GGA-PBEsol run on ordered Al₀.₅In₀.₅GaZnO₄ in Pm finished: E_mix (ref. InGaZnO₄ and AlGaZnO₄, both R3m) = -5.915 meV per atom